DFT results

formula & symmetry & system & method & remark & substitution energy [eV] \\
\hline
copper silicide Cu$_{3}$Si & Pmmn & Ni$_\text{Cu}$ center (site 1 of 2), on 1 of 24 sublattice sites & HSE06 hybrid DFT & doubtful: it includes the strain energy of another functional's geometry & -0.49 \\
LaAg$_{5}$ intermetallic & P6/mmm & Cu$_\text{Ag}$ center (6-fold site), on 1 of 30 sublattice sites & DFT (PBEsol) & - & 0.22 \\
La6Pd13Zn4 & Im-3m & Co substituting for Pd (6-fold site), 1 in 26 & HSE06 hybrid DFT & doubtful: it includes the strain energy of another functional's geometry & 2.46 \\
6H-SiC & P63mc & Cr substituting for Si (site 3 of 3), 1 in 24 & r2SCAN meta-GGA & - & 2.43 \\